First-principles data

At the PET-OMAD-S (machine-learned potential) level, LaCaN<sub>4</sub> (C2, monoclinic) shows a bulk modulus B<sub>0</sub> of 69 GPa. According to PBEsol, Bi2AsSeS (C2/m) has a bulk modulus B<sub>0</sub> of 39 GPa. According to PBEsol, Cs2TeCl2Br4 (I4/mmm) has a bulk modulus B<sub>0</sub> of 11 GPa. At the PBEsol level, LuScO2S (P4mm) shows a bulk modulus B<sub>0</sub> of 108 GPa. According to HSE06, Ba4SnGeSeS7 (P1) has a bulk modulus B<sub>0</sub> of 24 GPa. At the B3LYP level, CdNaRbO<sub>2</sub> (C2/m, monoclinic) shows a bulk modulus B<sub>0</sub> of 37 GPa. At the HSE06 level, PdPtFe<sub>2</sub> (P4/mmm, tetragonal) shows a bulk modulus B<sub>0</sub> of 165 GPa. According to PET-OMat-S (machine-learned potential), PdFe (I4<sub>1</sub>/amd, tetragonal) has a bulk modulus B<sub>0</sub> of 149 GPa.